First-principles data

The reaction O-H* + Ru(tmm)(CO)3 → O-Ru(CO)3(tmm·H)* (Ru(tmm)(CO)3 = tricarbonyl(trimethylenemethane)ruthenium) on aminated monoclinic HfO2(001) with 3.8 × 10¹⁴ cm⁻² bridging NH2 and 3.8 × 10¹⁴ cm⁻² bridging OH (1.06 nm² supercell, gas pressure 10 Pa) was studied in transition-state theory on HSE06-D3(BJ)//r2SCAN+rVV10 (remark: r2SCAN+rVV10 missed its lab check on sticking probabilities; a lower path may exist; a lower, reacted state exists; crowded by its periodic images; the slab has a lower form; with estimated vibrations), where its log10 of the net rate per site in s⁻¹, ignoring competing reactions (150 °C) equals -22.1, its log10 of the net rate per site in s⁻¹, ignoring competing reactions (250 °C) equals -17.9, its log10 of the net rate per site in s⁻¹, ignoring competing reactions (350 °C) equals -14.9 and its log10 of the net rate per site in s⁻¹, ignoring competing reactions (450 °C) equals -12.8. The reaction C4H11O3Si* + H2 → Si(nBu)(OH)3 + H* at a full inhibitor layer of butyltrihydroxysilane (bound by Si(nBu)(OH)3 → SiC4H11O3* + H*; 2.8 per nm²) on methylated amorphous SiO2 (a model of SiOCH), with 2.8 Si-CH3 and 1.4 OH per nm² (1.45 nm² cell, gas at 10 Pa) was studied in transition-state theory on rev-vdW-DF2//r2SCAN+rVV10 (remark: r2SCAN+rVV10 missed its lab check on layers' densities and losses; one patch of a glass that a learned potential made; the slab may have a lower form), where its log10 of the net rate per site in s⁻¹, ignoring competing reactions (150 °C) equals -27.7, its log10 of the net rate per site in s⁻¹, ignoring competing reactions (250 °C) equals -21.9, its log10 of the net rate per site in s⁻¹, ignoring competing reactions (350 °C) equals -18.0 and its log10 of the net rate per site in s⁻¹, ignoring competing reactions (450 °C) equals -15.1. Within transition-state theory on r2SCAN+rVV10, the reaction [C4H9S]* + ZrCp(NMe2)3 → NMe2* + [C4H9S]Zr(C5H5)(NMe2)2 (ZrCp(NMe2)3 = (cyclopentadienyl)tris(dimethylamido)zirconium) at a full inhibitor layer of butanethiol (bound by BuSH → C4H9S* + ½ H2; 6.1 per nm²), less one molecule per cell, on bare W(110) (1.48 nm² cell, gas at 10 Pa) (remark: not checked against measurements; from a constrained structure, not a true saddle; the final products' energy is unknown; the reference layer relaxed to a lower form; with estimated vibrations) is found to have a log10 of the net rate per site in s⁻¹, ignoring competing reactions (150 °C) of -73.8, a log10 of the net rate per site in s⁻¹, ignoring competing reactions (250 °C) of -61.1 and a log10 of the net rate per site in s⁻¹, ignoring competing reactions (350 °C) of -52.4. The reaction Ru(EtCp)(NC4H4) → C11H12NRu* + H* (by C-H scission, on the surface's metal atoms; Ru(EtCp)(NC4H4) = (ethylcyclopentadienyl)(pyrrolyl)ruthenium) at a full inhibitor layer of acetic acid (bound by AcOH → C2H3O2* + ½ H2; 5.6 per nm²) on bare (100) face of TiN (1.78 nm² supercell, gas pressure 10 Pa) was studied in transition-state theory on optB88-vdW//r2SCAN+rVV10 (remark: not checked against measurements; from a constrained structure, not a true saddle; its electronic state is in doubt; the final products' energy is unknown; with estimated vibrations), where its log10 of the net rate per site in s⁻¹, ignoring competing reactions (150 °C) equals -44.1, its log10 of the net rate per site in s⁻¹, ignoring competing reactions (250 °C) equals -35.9 and its log10 of the net rate per site in s⁻¹, ignoring competing reactions (350 °C) equals -30.2. Within transition-state theory on optB88-vdW//r2SCAN+rVV10, the reaction Ru(EtCp)2 → Ru(EtCp)* + EtCp* (Ru(EtCp)2 = bis(ethylcyclopentadienyl)ruthenium) at a full inhibitor layer of butanoic acid (bound by nPrCOOH → C4H7O2* + ½ H2; 6.1 per nm²), less one molecule per cell, on clean Cu(111) surface (1.48 nm² supercell, gas pressure 10 Pa) (remark: not checked against measurements; a surface atom is drawn up, over an unknown barrier; from a constrained structure, not a true saddle; the final products' energy is unknown; the inhibitors move aside, over an unknown barrier; with estimated vibrations) is found to have a log10 of the net rate per site in s⁻¹, ignoring competing reactions (150 °C) of -41.8, a log10 of the net rate per site in s⁻¹, ignoring competing reactions (250 °C) of -33.9 and a log10 of the net rate per site in s⁻¹, ignoring competing reactions (350 °C) of -28.5. The reaction Ru(EtCp)2 → C14H17Ru* + H* (by C-H scission; Ru(EtCp)2 = bis(ethylcyclopentadienyl)ruthenium) at a full inhibitor layer of (dimethylamino)trimethylsilane (bound by SiMe3(NMe2) → SiC5H14N* + ½ H2; 2.2 per nm²) on clean Ru(10-10) surface (0.92 nm² supercell, gas pressure 10 Pa) was studied in transition-state theory on rev-vdW-DF2//r2SCAN+rVV10 (remark: not checked against measurements; assumes that the H is carried off; its electronic state is in doubt; r2SCAN+rVV10's magnetism here may be an artefact; with estimated vibrations), where its log10 of the net rate per site in s⁻¹, ignoring competing reactions (150 °C) equals 3.2, its log10 of the net rate per site in s⁻¹, ignoring competing reactions (250 °C) equals 2.5 and its log10 of the net rate per site in s⁻¹, ignoring competing reactions (350 °C) equals 2.0. Within transition-state theory on r2SCAN+rVV10, the reaction [C2H5O]* + Ru(tmm)(CO)3 → [C2H5O]Ru(tmm)(CO)2* + CO (Ru(tmm)(CO)3 = tricarbonyl(trimethylenemethane)ruthenium) at a full inhibitor layer of ethanol (bound by EtOH → C2H5O* + ½ H2; 5.9 per nm²), less one molecule per cell, on clean Mo(110) surface (1.54 nm² supercell, gas pressure 10 Pa) (remark: not checked against measurements; a lower path may exist; from a constrained structure, not a true saddle; the reference layer relaxed to a lower form; the top may be a constrained point on the way into the layer; with estimated vibrations) is found to have a log10 of the net rate per site in s⁻¹, ignoring competing reactions (150 °C) of -6.1, a log10 of the net rate per site in s⁻¹, ignoring competing reactions (250 °C) of -5.4 and a log10 of the net rate per site in s⁻¹, ignoring competing reactions (350 °C) of -5.0. The reaction C2H2N3* + H2O → triazole + OH* at a full inhibitor layer of 1,2,4-triazole (bound by triazole + NH2* → C2H2N3* + NH3; 3.4 per nm²) on a-Si3N4 slab terminated by NH2 (4.3 nm⁻²) and NH (4.3 nm⁻²) (1.16 nm² supercell, gas pressure 10 Pa) was studied in transition-state theory on ωB97M-V//r2SCAN+rVV10 (remark: r2SCAN+rVV10 missed its lab check on layers' densities and losses; a higher saddle may lie on the way; a lower path may exist; its edge-sharing tetrahedra may be unusually reactive; one patch of a glass that a learned potential made; the loss may only thin the layer; the slab has a lower form), where its log10 of the net rate per site in s⁻¹, ignoring competing reactions (150 °C) equals -19.8, its log10 of the net rate per site in s⁻¹, ignoring competing reactions (250 °C) equals -16.1, its log10 of the net rate per site in s⁻¹, ignoring competing reactions (350 °C) equals -13.5 and its log10 of the net rate per site in s⁻¹, ignoring competing reactions (450 °C) equals -11.6. The reaction O-[C3H9Si]* + MoCl5 → O-MoCl4* + [C3H9Si]Cl at a full inhibitor layer of (dimethylamino)trimethylsilane (bound by SiMe3(NMe2) + H* → SiC3H9* + C2H7N; 2.7 per nm²), less one molecule per cell, on amorphous MoO3 with 4.1 × 10¹⁴ OH/cm² (model of Mo native oxide) (1.46 nm² supercell, gas pressure 10 Pa) was studied in transition-state theory on rev-vdW-DF2//r2SCAN+rVV10 (remark: not checked against measurements; a product has no bond to the surface, and might desorb; a surface atom is drawn up, over an unknown barrier; its electronic state is in doubt; may be too low, as electrons probably enter the slab's coarsely sampled conduction band; one patch of a glass that a learned potential made; other bonds change too; with estimated vibrations), where its log10 of the net rate per site in s⁻¹, ignoring competing reactions (250 °C) equals -18.4, its log10 of the net rate per site in s⁻¹, ignoring competing reactions (400 °C) equals -14.4 and its log10 of the net rate per site in s⁻¹, ignoring competing reactions (550 °C) equals -11.8. Within transition-state theory on rev-vdW-DF2//r2SCAN+rVV10, the reaction O-[C3H9Si]* + InMe3 → O-InMe2* + [C3H9Si]Me (InMe3 = trimethylindium) at a full inhibitor layer of (dimethylamino)trimethylsilane (bound by SiMe3(NMe2) + H* → SiC3H9* + C2H7N; 2.7 per nm²), less one molecule per cell, on a-Al2O3 (7.2 OH/nm²) (1.11 nm² supercell, gas pressure 10 Pa) (remark: not checked against measurements; one patch of a glass that a learned potential made; the slab has a lower form; with estimated vibrations) is found to have a log10 of the net rate per site in s⁻¹, ignoring competing reactions (150 °C) of -27.8, a log10 of the net rate per site in s⁻¹, ignoring competing reactions (250 °C) of -23.0 and a log10 of the net rate per site in s⁻¹, ignoring competing reactions (350 °C) of -19.8.